Computed values

r2SCAN + spin-orbit coupling gives RhPt5 in C2/m an orbital moments (spins along [0.13 0 1], Rh) of 0.038 μB and an orbital moments (spins along b, Rh) of -0.002 μB.